DFT results

According to PET-OMat-S (machine-learned potential), Nb2Ti3N5 (space group P-6m2) has an elastic stiffness coefficient c44 of 141.1 GPa, a Poisson's ratio (Hill) of 0.232, a polycrystalline longitudinal elastic wave velocity v_l of 8.973 km s⁻¹, a v_t (polycrystal) of 5.303 km s⁻¹ and a Θ_D (elastic) of 802.0 K.

According to rVV10, BiSbSeTe2 (space group R3m) has an elastic stiffness coefficient c44 of 25.64 GPa and a Poisson's ratio (Hill) of 0.258.

At the r2SCAN meta-GGA level, MgZn3Po4 (space group P-43m) shows an elastic stiffness coefficient c44 of 22.16 GPa, a Poisson's ratio (Hill) of 0.313, a polycrystalline longitudinal elastic wave velocity v_l of 3.038 km s⁻¹, a v_t (polycrystal) of 1.584 km s⁻¹ and a Θ_D (elastic) of 164.5 K.

According to PET-MAD-S 1.6 (machine-learned potential), KScSeTe (space group R3m) has an elastic stiffness coefficient c44 of 23.15 GPa, a Poisson's ratio (Hill) of 0.219, a polycrystalline longitudinal elastic wave velocity v_l of 3.687 km s⁻¹, a v_t (polycrystal) of 2.212 km s⁻¹ and a Θ_D (elastic) of 236.7 K.

At the PET-MAD-S 1.6+D3(BJ) (machine-learned potential) level, Cd4BeS5 (space group I-4m2) shows an elastic stiffness coefficient c44 of 26.05 GPa, a Poisson's ratio (Hill) of 0.361, a polycrystalline longitudinal elastic wave velocity v_l of 4.553 km s⁻¹, a v_t (polycrystal) of 2.120 km s⁻¹ and a Θ_D (elastic) of 252.1 K.

At the MACE-MPA-0 (machine-learned potential) level, VMnGa (space group I4mm) shows an elastic stiffness coefficient c44 of 96.14 GPa, a Poisson's ratio (Hill) of 0.260, a polycrystalline longitudinal elastic wave velocity v_l of 5.855 km s⁻¹, a v_t (polycrystal) of 3.334 km s⁻¹ and a Θ_D (elastic) of 469.7 K.

At the PET-MAD-S 1.6 (machine-learned potential) level, InCdGaF6 (space group P312) shows an elastic stiffness coefficient c44 of 8.87 GPa, a Poisson's ratio (Hill) of 0.385, a polycrystalline longitudinal elastic wave velocity v_l of 3.306 km s⁻¹, a v_t (polycrystal) of 1.429 km s⁻¹ and a Θ_D (elastic) of 186.2 K.

At the MACE-MPA-0+D3(BJ) (machine-learned potential) level, BaSrCa2P2O (space group I4mm) shows an elastic stiffness coefficient c44 of 27.35 GPa, a Poisson's ratio (Hill) of 0.248, a polycrystalline longitudinal elastic wave velocity v_l of 5.376 km s⁻¹, a v_t (polycrystal) of 3.112 km s⁻¹ and a Θ_D (elastic) of 356.2 K.

At the SevenNet-0 (machine-learned potential) level, SrMg2AgSi (space group I4mm) shows an elastic stiffness coefficient c44 of 16.86 GPa, a Poisson's ratio (Hill) of 0.323, a polycrystalline longitudinal elastic wave velocity v_l of 4.069 km s⁻¹, a v_t (polycrystal) of 2.081 km s⁻¹ and a Θ_D (elastic) of 240.0 K.

According to MACE-MPA-0 (machine-learned potential), HgZn6Te7 (space group I-4m2) has an elastic stiffness coefficient c44 of 26.72 GPa, a Poisson's ratio (Hill) of 0.309, a polycrystalline longitudinal elastic wave velocity v_l of 3.479 km s⁻¹, a v_t (polycrystal) of 1.827 km s⁻¹ and a Θ_D (elastic) of 194.1 K.

According to SG4, ZrNbMnFe (space group F-43m) has an elastic stiffness coefficient c44 of 52.24 GPa, a Poisson's ratio (Hill) of 0.331, a polycrystalline longitudinal elastic wave velocity v_l of 6.024 km s⁻¹, a v_t (polycrystal) of 3.029 km s⁻¹ and a Θ_D (elastic) of 414.3 K.

At the MACE-MPA-0+D3(BJ) (machine-learned potential) level, LaHI2 (space group R3m) shows an elastic stiffness coefficient c44 of 4.14 GPa and a Poisson's ratio (Hill) of 0.257.

At the PET-MAD-S 1.6 (machine-learned potential) level, InGaAlP3 (space group P3m1) shows an elastic stiffness coefficient c44 of 34.85 GPa, a Poisson's ratio (Hill) of 0.270, an empirically estimated Vickers hardness of 6.039 GPa, a polycrystalline longitudinal elastic wave velocity v_l of 5.775 km s⁻¹, a v_t (polycrystal) of 3.241 km s⁻¹ and a Θ_D (elastic) of 382.5 K.

According to r2SCAN meta-GGA, MnFeHfSi2 (space group I-4m2) (remark: doubtful) has an elastic stiffness coefficient c44 of 100.8 GPa, an element-resolved orbital moment for the most magnetic element of 0.023 μ_B, a Poisson's ratio (Hill) of 0.283, a polycrystalline longitudinal elastic wave velocity v_l of 5.569 km s⁻¹, a v_t (polycrystal) of 3.065 km s⁻¹ and a Θ_D (elastic) of 420.7 K.

According to PET-OMat-S (machine-learned potential), Co2NiIn3 (space group P4/mmm) has an elastic stiffness coefficient c44 of 65.85 GPa, a Poisson's ratio (Hill) of 0.350, a polycrystalline longitudinal elastic wave velocity v_l of 4.221 km s⁻¹, a v_t (polycrystal) of 2.027 km s⁻¹ and a Θ_D (elastic) of 272.7 K.

According to MACE-MPA-0 (machine-learned potential), Zr2PdLi3Al2 (space group P3m1) has an elastic stiffness coefficient c44 of 19.00 GPa, a Poisson's ratio (Hill) of 0.275, a polycrystalline longitudinal elastic wave velocity v_l of 4.243 km s⁻¹, a v_t (polycrystal) of 2.363 km s⁻¹ and a Θ_D (elastic) of 303.0 K.